## amorphous InGaZnO₄ with a low mass density of 5.53 g cm⁻³, Zn atom (bonded to 4 O at 1.88 to 2.16 Å), quenched sample no. 1, free of defects
LAK on r²SCAN geometries results
remark: such values missed their lab check; a learned potential made the glass; the sign means little, as η is near 1
⁶⁷Zn C_Q: -26.1 MHz